Simulation summary

When interstitial H in InBr [Cmcm] is calculated with the study of a defect in HSE06 (with r²SCAN's lattice and size correction), the donor level below the CBM (HSE06) is 0.61 eV, the defect acceptor ionization energy E$_A$ − E$_V$ calculated with HSE06 is 0.89 eV, the distance of the deepest charge transition level from the closer band edge, calculated with HSE06 is 0.61 eV and the HSE06 ΔE$_{form}$(H_i, q = +1) at the top of the valence band with the chemical potential taken from H$_2$ gas is 0.92 eV. When the YHf$_2$Au$_7$(112) surface [P4/nmm] is calculated with r²SCAN, the work function is 4.29 eV.